With HSE06 on r2SCAN geometries, we obtain for an O atom (bonded to 1 In, 2 Ga and 1 Zn; 3.77 Å from the defect) at an O vacancy holding two H (charge 0; as two H on metals; the missing O was bonded to 3 Ga; nearest metals Ga at 1.6 Å, Ga at 2.1 Å, Ga at 2.8 Å, Ga at 2.9 Å and Zn at 3.3 Å) in non-crystalline InGaZnO4 formed by cooling at 3 kelvin per picosecond (remark: such values missed their lab check; a learned potential made the glass; includes a lasting rearrangement of the glass) a ¹⁷O C_Q of -2.52 MHz.